DFT results

1. Co_6 on Si(111) terminated with 1 ML CH3, counted as one CH3 per top Si atom, lowest-energy flat-lying configuration: r2SCAN+rVV10 (remark: may include a change of the surface itself; an atom lies within the surface; the lowest form lies wholly beneath the top layer; the flat form isn't level) shortest Co-Co internuclear distance in the cluster 2.54 Å, nearest-neighbour distance to surface Si 2.18 Å, net spin magnetization of the cluster by Hirshfeld partitioning 2.5 μB, cluster/support interaction energy with the isolated cluster kept at its adsorbed geometry (positive for attraction) 15.76 eV